BaIrPtS$_{6}$ (barium iridium platinum sulfide) (P312, No. 149) by r²SCAN -> volume 25.3 Å³/atom
intermetallic CaAu$_{4}$In$_{2}$Sn (R-3m, No. 166) by r²SCAN (remark: doubtful: it includes the strain energy of another functional's geometry) -> formation energy -0.33 eV/atom
1T-VSeS by PBEsol+DMFT -> largest lasting moment of a d shell in the paramagnet 0.491 μB, largest instantaneous moment of a d shell 1.874 μB, mass enhancement of the quasiparticles 1.470
rhombohedral RbK2Cu3P2 (R-3m, No. 166), uniaxial [11-20] strain of +1.5% by PBEsol -> hole mass (harmonic mean over directions) 0.743 m_e, energy relative to the unstrained cell 0.498 meV/atom, uniaxial stress, positive in tension 0.458 GPa
RhCo3Ag3Cu (P-4m2), -2.25% biaxial strain in the (110) plane, other dimensions held by PBEsol (remark: doubtful) -> energy relative to the unstrained cell 18.05 meV/atom
Cs$_{6}$TeSO$_{8}$F$_{2}$ (F-43m, No. 216), (111)-plane biaxial strain: -1.5% by r²SCAN -> mean electron effective mass 0.88 m_e
CaAuAs (P-6m2), -2.4% uniaxial strain along [1-100] by MACE-MPA-0 (machine-learned potential) -> energy relative to the unstrained cell 3.913 meV/atom, uniaxial stress, positive in tension -2.281 GPa
intermetallic Sc$_{2}$MnCo$_{3}$ (Cmmm, No. 65), cell parameters taken from Sc$_{2}$MnRh$_{3}$ by PBEsol -> largest spin moment on one atom 3.125 μB
La$_{3}$In$_{2}$Ge$_{4}$ (lanthanum indium germanide) (C2/m, No. 12) by PET-OMAD-S (machine-learned potential) -> shear modulus (Hill average) 17.60 GPa, Young's modulus (Hill average) 48.23 GPa, Poisson's ratio (Hill average) 0.370, longitudinal speed of sound in a polycrystal 3.483 km/s, transverse speed of sound in a polycrystal 1.581 km/s, elastic Debye temperature 182.6 K
intermetallic CoPb$_{2}$ (C2/m, No. 12) by PBEsol -> volume 21.4 Å³/atom
Cs2AgIrCl6 (Fm-3m) by PBEsol -> mean electron effective mass 0.37 m_e
intermetallic Nb$_{2}$Mg (I4/mmm, No. 139) by PBEsol -> elastic constant C13 60.80 GPa, elastic constant C33 95.57 GPa, elastic constant C44 47.57 GPa, Poisson's ratio (Hill average) 0.296, longitudinal speed of sound in a polycrystal 4.976 km/s, transverse speed of sound in a polycrystal 2.680 km/s